DFT results

| formula | space group | method | minimum copper–oxygen bond distance d$_{min}$ [Å] | Cm–O nearest-neighbor distance [Å] | minimum barium–oxygen bond distance d$_{min}$ [Å] |
|---|---|---|---|---|---|
| Ba$_2$Cu$_3$CmO$_6$ | P4/mmm, #123 | DFT (r2SCAN) | 1.79 | 2.46 | 2.79 |